PET-OMat-S (machine-learned potential) run on ZrTiMo2Mg2C2 (P3m1), 1 + 1 superlattice finished: ΔH_f = -0.2 eV/atom